[PET-OMat-S (machine-learned potential)] BaSrSn2Se4 (P2/m) (remark: without LO-TO splitting): highest-frequency Γ mode without LO–TO splitting = 143 1/cm
[DFT-PBEsol] intermetallic BaAuInGa2 (Imm2) (remark: without LO-TO splitting): highest-frequency Γ mode without LO–TO splitting = 177 1/cm
[DFT-PBEsol] La2CoSn (R3m) (remark: without LO-TO splitting): highest-frequency Γ mode without LO–TO splitting = 191 1/cm
[DFT-PBEsol] Mg2BeHgS4 (magnesium beryllium mercury sulfide) (R3m) (remark: without LO-TO splitting): highest-frequency Γ mode without LO–TO splitting = 620 1/cm
[DFT-r2SCAN] BeGeSb2 (I-42d) (remark: without LO-TO splitting): highest-frequency Γ mode without LO–TO splitting = 499 1/cm
[PET-MAD-S 1.6 (machine-learned potential)] InGa3P2Sb2 (P-4m2), -3% biaxial strain in the (001) plane (remark: without LO-TO splitting): highest-frequency Γ mode without LO–TO splitting = 347 1/cm
[DFT-PBEsol] GdGa3O6 (R3), +2.4% uniaxial strain along [0001] (remark: without LO-TO splitting): highest-frequency Γ mode without LO–TO splitting = 654 1/cm
[PBEsol+U] Ba2SnOS3 (Immm) (remark: without LO-TO splitting): highest-frequency Γ mode without LO–TO splitting = 495 1/cm
[rev-vdW-DF2] PtTe2 (platinum telluride) (P-3m1), -2.4% biaxial strain parallel to (0001) (remark: without LO-TO splitting): highest-frequency Γ mode without LO–TO splitting = 174 1/cm
[PET-OMat-S (machine-learned potential)] Mg2Zn3CdS2Se4 (P1), -3% biaxial strain in the (100) plane (remark: without LO-TO splitting): highest-frequency Γ mode without LO–TO splitting = 358 1/cm
[DFT-PBEsol] Ta2Hf2MoP5 (tantalum hafnium molybdenum phosphide) (P-6m2) (remark: without LO-TO splitting): highest-frequency Γ mode without LO–TO splitting = 409 1/cm
[SevenNet-l3i5 (machine-learned potential)] BAl3P3As (P3m1) (remark: without LO-TO splitting): highest-frequency Γ mode without LO–TO splitting = 727 1/cm
[DFT-PBEsol] ScIn5N6 (scandium indium nitride) (P-4m2) (remark: without LO-TO splitting): highest-frequency Γ mode without LO–TO splitting = 608 1/cm
[DFT-PBEsol] ScInF6 (scandium indium fluoride) (Fm-3m) (remark: without LO-TO splitting): highest-frequency Γ mode without LO–TO splitting = 632 1/cm
[DFT-PBEsol] LaMnFeGe2 (I-4m2), on the lattice of LaMnFeSi2 (remark: without LO-TO splitting): highest-frequency Γ mode without LO–TO splitting = 318 1/cm
[SG4] KTlI2 (potassium thallium iodide) (R3m), +3% strain applied along the [11-20] axis (remark: without LO-TO splitting): highest-frequency Γ mode without LO–TO splitting = 104 1/cm
[DFT (LDA)] CaTl2O2 (R-3m) (remark: without LO-TO splitting): highest-frequency Γ mode without LO–TO splitting = 457 1/cm
[HSE12s] rutile VO2 (P42/mnm), +2% uniaxial strain along [110] (remark: without LO-TO splitting): highest-frequency Γ mode without LO–TO splitting = 833 1/cm [observed: unstrained VO2 (low-temperature phase, P21/c): highest zone-centre phonon = 710 cm⁻¹ (infrared-active, E perpendicular to a_m, infrared spectroscopy)]
[DFT-r2SCAN] chalcopyrite BeSnAs2 (I-42d) (remark: without LO-TO splitting): highest-frequency Γ mode without LO–TO splitting = 517 1/cm
[PET-MAD-S 1.6 (machine-learned potential)] intermetallic Hf2Al (P-62m), lattice parameters set to Ti2Al values (remark: without LO-TO splitting): highest-frequency Γ mode without LO–TO splitting = 403 1/cm
[HISS] VPd3 (Pm-3m), +1.5% uniaxial strain along [111] (remark: not the ground state; doubtful; without LO-TO splitting): highest-frequency Γ mode without LO–TO splitting = 203 1/cm
[DFT-r2SCAN] CaSeO4 (Pmn21) (remark: without LO-TO splitting): highest-frequency Γ mode without LO–TO splitting = 911 1/cm
[DFT-r2SCAN] intermetallic TaRhIrAl (Pmmm) (remark: without LO-TO splitting): highest-frequency Γ mode without LO–TO splitting = 317 1/cm
[SevenNet-0 (machine-learned potential)] V3Ta2WC6 (P4mm) (remark: without LO-TO splitting): highest-frequency Γ mode without LO–TO splitting = 639 1/cm